Ge9S9AsSe8, 2D sheet, two widely spaced dopants | r2SCAN (remark: doubtful: the cells may differ in a second way, such as a distortion that only some of them made, so their differences needn't come from the stated change) | pair binding energy (negative = bound) -1.252 eV
SnPt7Al4 [Cm], intermediate pair | PBEsol (remark: doubtful: the reference from which the result counts may be unsound) | pair binding energy (negative = bound) 0.206 eV
In7GaGeP7 [P1], intermediate pair | r2SCAN+D3(BJ) | pair binding energy (negative = bound) -0.001 eV
Mn2Ag13Bi6O18 [R3m], close pair | SevenNet-l3i5 (machine-learned potential) (remark: doubtful: it relaxed to a cell whose proportions differ from the given one's by over 8%) | pair binding energy (negative = bound) 0.252 eV
ZnW8N9 [R3m], near pair | PBEsol | pair binding energy (negative = bound) 0.405 eV
Ga14Se7Bi2Te12 [P1], two widely spaced dopants | MS-PBEl (remark: doubtful: it includes the strain energy of another functional's geometry) | pair binding energy (negative = bound) -0.146 eV
Ba3AlSb2SO8 [Cm], middle pair | HSE06 (remark: doubtful: it includes the strain energy of another functional's geometry) | pair binding energy (negative = bound) -1.632 eV
Ga9Al16Pb2P18As9 [Cm], near pair | PET-OMat-S (machine-learned potential) (remark: doubtful: the cell, or its vacuum, may be too small for this result) | pair binding energy (negative = bound) 0.253 eV
In2CdGa5Se6S2 [Cm], intermediate pair | SCAN+rVV10 (remark: doubtful: it includes the strain energy of another functional's geometry) | pair binding energy (negative = bound) 0.152 eV
HfIn7Bi8 [C2], two widely spaced dopants | r2SCAN-L (remark: doubtful: it includes the strain energy of another functional's geometry) | pair binding energy (negative = bound) 0.511 eV
Zr13Re2Te12 [Cm], far pair | SevenNet-l3i5 (machine-learned potential) | pair binding energy (negative = bound) 0.653 eV
Cr9Li2Si16 [P1], two widely spaced dopants | r2SCAN+rVV10 (remark: doubtful: it includes the strain energy of another functional's geometry) | pair binding energy (negative = bound) 0.159 eV